| crystal | space group | system | method | remark | result |
|---|---|---|---|---|---|
| Sn2S3Te | P3m1, No. 156 | neutral Vac_S center (site 5 of 6), 48-atom supercell, referenced to the pure elements | HSE06+D3(BJ) | doubtful: it includes the strain energy of another functional's geometry | ΔE_f 2.13 eV |
| ZnCdHg3STe4 | Cm | - | Stillinger-Weber (force field) | - | B_0 48 GPa |